Calculated properties

cubic GaAs (space group No. 216), O_As at the Ga core of the perfect 60° dislocation, Burgers vector 1/2⟨110⟩, line along ⟨110⟩, glide plane (111), core structure: glide set, with a 5/7 ring and a single period, one defect per 16.0 Å of line | r2SCAN meta-GGA (remark: not checked against measurements; includes the potential of a charged line, which depends on the cell) | core-site defect level (+1/-1) above bulk Ev 0.19 eV
cubic SiC (space group No. 216), Cr_Si at the C core of the 90° Shockley partial dislocation, Burgers vector 1/6⟨112⟩, line along ⟨110⟩, glide plane (111), core structure: glide set, with the double-period reconstruction, one defect per 12.3 Å of line | r2SCAN meta-GGA (remark: not checked against measurements) | core-site defect level (0/-1) above bulk Ev 1.61 eV | Fermi level above the bulk VBM at which the defect in the bulk changes between charge states +1 and 0 0.07 eV
AlAs (space group F-43m), Mn on Al's site at the Al core of the 90° Shockley partial, Burgers vector 1/6⟨112⟩, line along ⟨110⟩, glide plane (111), core structure: glide set, with the double-period reconstruction, one defect per 16.1 Å of line | r2SCAN meta-GGA (remark: not checked against measurements; includes the potential of a charged line, which depends on the cell) | core-site defect level (+1/0) above bulk Ev 1.18 eV | core-site defect level (0/-1) above bulk Ev 1.25 eV
GaP (space group F-43m), Ga vacancy at the P core of the Lomer edge dislocation, Burgers vector 1/2⟨110⟩, line along ⟨110⟩, glide plane (001), core structure: 5/7 ring, one defect per 15.4 Å of line | r2SCAN meta-GGA (remark: not checked against measurements; the crystal between the cell's cores is strongly sheared) | Fermi level above the bulk VBM at which the defect in the bulk changes between charge states +3 and +1 0.11 eV | Fermi level above the bulk VBM at which the defect in the bulk changes between charge states +1 and -2 0.65 eV | Fermi level above the bulk VBM at which the defect in the bulk changes between charge states -2 and -3 0.90 eV
cubic Si (space group No. 227), Cd_Si at the 60° perfect dislocation, Burgers vector 1/2⟨110⟩, line along ⟨110⟩, glide plane (111), core structure: glide set, with a 5/7 ring and its core atoms paired along the line, one defect per 15.4 Å of line | r2SCAN meta-GGA (remark: not checked against measurements) | Fermi level above the bulk VBM at which the defect in the bulk changes between charge states +1 and 0 0.07 eV | Fermi level above the bulk VBM at which the defect in the bulk changes between charge states 0 and -1 0.30 eV | Fermi level above the bulk VBM at which the defect in the bulk changes between charge states -1 and -2 0.63 eV
cubic InP (space group No. 216), Si_P at the In core of the perfect 60° dislocation, Burgers vector 1/2⟨110⟩, line along ⟨110⟩, glide plane (111), core structure: glide set, with a 5/7 ring and a single period, one defect per 16.7 Å of line | r2SCAN meta-GGA (remark: not checked against measurements) | Fermi level above the bulk VBM at which the defect in the bulk changes between charge states 0 and -1 0.08 eV
cubic Ge (space group No. 227), Ag dopant on the Ge lattice site at the Shockley partial with 90° between its line and Burgers vector, Burgers vector 1/6⟨112⟩, line along ⟨110⟩, glide plane (111), core structure: glide set, with the double-period reconstruction, one defect per 16.1 Å of line | r2SCAN meta-GGA (remark: not checked against measurements) | Fermi level above the bulk VBM at which the defect in the bulk changes between charge states +1 and 0 0.04 eV | Fermi level above the bulk VBM at which the defect in the bulk changes between charge states 0 and -1 0.13 eV